DFT results

Formula & Symmetry & System & Functional & Result \\
\hline
TbBiO2Cl2 & P4/nmm & - & r2SCAN+rVV10 & modulus of rigidity (G) 38 GPa; elastic modulus 98 GPa \\
Ag2BeSnSe4 & I-42m & (001) surface & r2SCAN+rVV10 & γ$_{surf}$ 0.52 J m-2 \\
orthorhombic Al$_{40}$O$_{96}$SbSc$_{23}$ & #21 & - & DFT-r2SCAN & volumetric mass density 3.92 g/cm3; decomposition energy (negative if stable) 36 meV per atom; cohesive energy (E$_{coh}$) 6.64 eV per atom \\
hexagonal intermetallic CaAcIn(11$\bar{2}$2) & #194 & - & DFT-r2SCAN & γ$_{surf}$ 0.89 J m-2 \\
Ta5S2 & I4/mmm & - & r2SCAN+rVV10 & V/N 17.0 Å3/atom \\
hexagonal intermetallic Nb$_{2}$FeCo$_{3}$ & #194 & - & DFT-r2SCAN & total magnetic moment per atom 0.00 μ_B/atom \\
monoclinic CdZn$_{2}$O$_{3}$ (cadmium zinc oxide) & #9 & - & DFT-HSE06 & computed energy gap 1.73 eV \\
tetragonal Se$_{4}$SiZn$_{2}$(100) & #82 & - & DFT-r2SCAN & VBM depth below vacuum 5.59 eV \\
SrY2O4 & Pnma & - & the study of doping limits (r2SCAN, against HSE06's band edges) & p-type doping limit above the VBM 0.78 eV; CBM energy minus n-type Fermi-level pinning energy 0.34 eV \\
monoclinic B$_{5}$H$_{2}$K$_{3}$O$_{13}$P & #13 & - & DFT-r2SCAN & compression modulus 39 GPa \\
orthorhombic Au$_{2}$O$_{3}$ (gold oxide) & #43 & - & DFT-r2SCAN & compression modulus 104 GPa \\
orthorhombic Ta$_{8}$B$_{11}$ (tantalum boride) & #44 & - & DFT-r2SCAN & V/N 10.4 Å3/atom \\
triclinic Gd$_{3}$LuMo$_{6}$O$_{24}$ (gadolinium lutetium molybdenum oxide) & #1 & - & DFT-r2SCAN & volumetric mass density 5.79 g/cm3; decomposition energy (negative if stable) 3 meV per atom; cohesive energy (E$_{coh}$) 6.18 eV per atom \\
Fe5Ni2 & I4/mmm & (001) surface & the study of adsorption in BEEF-vdW (on RPBE's structures) & BEEF-vdW error estimate for E$_{ads}$(O) 0.18 eV \\
CuZn2InSe4 & I-4 & (101) surface & r2SCAN+rVV10 & γ$_{surf}$ 0.74 J m-2 \\
orthorhombic C$_{3}$N$_{8}$O$_{6}$ & #18 & - & evGW0 from r2SCAN & minimum vertical QP gap in eigenvalue-only self-consistent GW with fixed W (evGW0) 6.30 eV \\